Calculated properties

Mg2O(SO4) in C2/m / DFT-r2SCAN / hydrostatic pressure coefficient of the energy gap: 8.0 meV/GPa / computed band gap volume deformation potential: -0.41 eV / computed direct-gap volume deformation potential aV: -0.44 eV / K: 52.1 GPa
calcite-type GaBO3 in R-3c / DFT-r2SCAN / hydrostatic pressure coefficient of the energy gap: 63.0 meV/GPa / computed band gap volume deformation potential: -13.2 eV / computed direct-gap volume deformation potential aV: -13.2 eV / K: 209 GPa